{"formula": "bixbyite indium oxide", "sg": "Ia-3, No. 206", "case": "oxygen–molybdenum defect pair (O_i–Mo_In), charge 0, spin 1/2, on the In site with 6 O at a mean 2.19 Å, about C1 symmetry, nucleus: In with 6 O at 2.12 to 2.22 Å, 3.32 Å from the atom with the most spin", "xc": "DD-PBE0 on HSE06 geometries", "remark": "the sign means little, as η is near 1", "C_Q(¹¹⁵In) [MHz]": -127}